rhombohedral MoHf3C4 [R-3m] by r2SCAN -> crystallographic density D_x 11.88 g/cm^3, energy relative to competing phases 55 meV/atom, cohesive energy 7.70 eV atom⁻¹, total density of states (TDOS) at E_F 0.22 per eV per atom
wurtzite indium(III) antimonide, spin-restricted by r2SCAN -> formation energy from the elements -0.24 eV atom⁻¹; vs observed: InSb (cubic, F-43m): formation enthalpy -30.5 kJ/mol (298 K)
trigonal IrPd3Te4 [P-3m1], wavelength: 633, thickness: 10 by r2SCAN -> average 400–700 nm optical absorption per particle volume for a small spherical nanoparticle in water 28.8 μm² per μm³, average 700–1350 nm optical absorption per particle volume for a small spherical nanoparticle in water 4.0 μm² per μm³, avg. imaginary dielectric constant from band-to-band transitions (800–2500 nm) 50.3
trigonal Cd2Mg4Ba3As6 [P31m], temperature: 300, bands: hse06, carriers: electrons, doping: 19 by strained cells' stresses (r²SCAN) -> AMSET input longitudinal modulus 97 GPa
tetragonal ScDyOS2 [P4/nmm] by r2SCAN -> formation energy from the elements -2.78 eV atom⁻¹
La2Rh2Cd [P4/mbm] by r²SCAN+rVV10 -> formation energy from the elements -0.65 eV atom⁻¹
Ni3S8 [R-3] by r2SCAN -> crystallographic density D_x 4.03 g/cm^3, energy relative to competing phases 55 meV/atom, cohesive energy 3.71 eV atom⁻¹, total density of states (TDOS) at E_F 0.32 per eV per atom
tetragonal Bi2TlNa [P4/mmm] by PET-OMAD, Reuss's bound at 300 K (on a structure that the potential relaxed and DFT didn't) -> MLFF Reuss bound on the bulk modulus at T = 300 K 31 GPa
KSeCN [R3m] by r²SCAN+rVV10 -> crystallographic density D_x 2.51 g/cm^3, energy relative to competing phases 244 meV/atom, cohesive energy 4.35 eV atom⁻¹; vs observed: KSeCN (P21/c): density 2.347 g/cm³
PrAlO3 [R-3c] by derived from VASP (r²SCAN) and from harmonic phonons (PBEsol) -> volumetric heat capacity at 298 K (PBEsol, harmonic approximation) 2.88 MJ/(m³·K)
MgGa [Pm-3m] by r2SCAN -> formation energy from the elements -0.11 eV atom⁻¹; vs observed: MgGa (I41/a): formation enthalpy -21.07 kJ/mol (derived from measured fusion and liquid mixing enthalpies, fusion and mixing calorimetry)
antiperovskite InNi3N by r²SCAN, at 300 K with vibrations -> vibrationally corrected r²SCAN volume at 300 K 11.45 Å^3/atom